| formula | case | theory | remark | surface diffuseness 1 − p (0 = fully specular) | dρ/d(1/t) per surface in the thick-film limit [μΩ cm nm] | cross section for diffuse scattering per defect [Å²] | Δ(ρt) relative to the clean surface, per defect per nm² [μΩ cm nm] |
|---|---|---|---|---|---|---|---|
| Al-adsorbed fcc Ir(100), 1 Al atom per simulation cell | surface cell area 118 Å² | LAK + Boltzmann transport | the same calculation in r2SCAN missed its lab check | 0.377 | 2.83 | 13.1 | 0.99 |